Simulation summary

HSE06 gives a neutral Si-on-Al antisite in a sheet of AlPSiS (48-atom cell) (remark: doubtful) a total spin moment per cell of 1 μB.